DFT results

Crystal & Symmetry & Case & Functional & Remark & Result \\
\hline
ordered InSe0.25S0.75 & No. 6 & - & LDA & - & hole mass (harmonic mean over directions) 0.271 m_e \\
AgScF4 (silver scandium fluoride) & No. 166 & - & rev-vdW-DF2 & doubtful & hole mass (harmonic mean over directions) 4.697 m_e \\
ordered GaSe0.5S0.5 & No. 187 & +2% uniaxial strain along [1-100], other dimensions held & optB88-vdW & - & hole mass (harmonic mean over directions) 0.255 m_e \\
Mo4SSe7 & Pm & -0.75% biaxial strain in the (001) plane & rev-vdW-DF2 & - & hole mass (harmonic mean over directions) 1.048 m_e; energy relative to the unstrained cell 1.706 meV/atom; mean in-plane stress, positive in tension -1.688 GPa \\
TiSnO4 (titanium tin oxide) & No. 30 & -1.6% uniaxial strain along [010] & GGA-PBEsol & - & hole mass (harmonic mean over directions) 1.635 m_e; energy relative to the unstrained cell 1.346 meV/atom; uniaxial stress, positive in tension -2.320 GPa \\
cubic ruthenium tetroxide & - & at 2 GPa & rev-vdW-DF2 & - & hole mass (harmonic mean over directions) 3.364 m_e \\
SrCaHf2O6 & I-42m & -3.6% biaxial strain in the (001) plane & GLLB-SC & doubtful & hole mass (harmonic mean over directions) 1.042 m_e \\
calcite-type gallium borate & - & - & PBEsol+U & doubtful & hole mass (harmonic mean over directions) 1.367 m_e \\